Compound & Symmetry & Case & Functional & Remark & Unpaired electrons (charge 0) & Unpaired electrons (charge -2) & Unpaired electrons (charge -3) & Local moment on the Ag atom (charge 0, in its PAW sphere) [μB] & Local moment on the Ag atom (charge -2, in its PAW sphere) [μB] \\
\hline
PZT 50/50 (Pb$_{2}$ZrTiO$_{6}$) & R3m, No. 160 & Ag dopant on a Ti site & r2SCAN & the spin is unsure & 1 & 1 & 0.0 & 0.33 & 0.49 \\